Calculated properties

Q: What does r²SCAN give for double perovskite La2ZnPtO6?
A: The formation enthalpy is -2.46 eV/atom.

Task: estimate the r²SCAN result for Zn2PAt (I-42d).
Answer: formation enthalpy -0.48 eV/atom

Task: estimate the GGA-PBEsol result for YScAl2O6 (Pmn2_1).
Answer: formation enthalpy -3.38 eV/atom

Task: estimate the HSE result for HgSbP (P3m1) (remark: doubtful: it includes the strain energy of another functional's geometry).
Answer: formation enthalpy 0.17 eV/atom

Q: What does r2SCAN+SOC give for IrRh3 (I4/mmm)?
A: The formation enthalpy is -0.02 eV/atom.

Task: estimate the HSE result for Cu3Sc2InO6 (C2/m).
Answer: formation enthalpy -2.09 eV/atom

Task: estimate the HSE result for Zr3VN4 (Pm-3m) (remark: not the ground state; doubtful: it includes the strain energy of another functional's geometry).
Answer: formation enthalpy -1.80 eV/atom

Task: estimate the GGA-PBEsol result for Rb2AgCoCl6 (P-3m1).
Answer: formation enthalpy -1.19 eV/atom